Computed values

1. AgBa3Si2O8 (C2/m, No. 12): DFT-r2SCAN gap slope with pressure 11.2 meV/GPa, calculated gap slope with log volume -0.94 eV, calculated least direct gap slope with log volume -1.03 eV, log moment slope with log volume -0.03, hydrostatic bulk modulus 84.3 GPa
2. RuAsTe (P21/c): DFT-r2SCAN gap slope with pressure 18.6 meV/GPa, calculated gap slope with log volume -2.42 eV, hydrostatic bulk modulus 130 GPa